Simulation summary

With GGA-PBEsol, we obtain for RbK2Cu3Cl6 (C2/m) a bulk modulus K of 11 GPa. Calculations on SrPtNi (Imma) with SevenNet-0 (machine-learned potential) yield a bulk modulus K of 98 GPa. With GGA-PBEsol, we obtain for Na4Br3F (Pm-3m) a bulk modulus K of 23 GPa. Calculations on Sn8Si7C (R3m) with PET-OMAD-S (machine-learned potential) yield a bulk modulus K of 61 GPa. With EAM (force field), we obtain for Au4Ni3 (I4/mmm) a bulk modulus K of 147 GPa. With rigid-ion Morse (force field), we obtain for MgZn5O6 (P31m) a bulk modulus K of 145 GPa. With GGA-PBEsol, we obtain for MgHfRuRh (F-43m) a bulk modulus K of 174 GPa. Calculations on Sr3Ti2SnO9 (P-3m1) with MACE-MPA-0 (machine-learned potential) yield a bulk modulus K of 161 GPa. With GGA-PBEsol, we obtain for ordered SbTeSe0.5S0.5 (P-1) a bulk modulus K of 22 GPa. Calculations on ordered In0.5Al0.5S (C2/c) with PET-OMat-S (machine-learned potential) yield a bulk modulus K of 15 GPa. Calculations on Ta2Co3Ni (R-3m) with HSE yield a bulk modulus K of 257 GPa. With HSE06+D3(BJ), we obtain for Ti2SiPTe2 (P-4m2) a bulk modulus K of 76 GPa.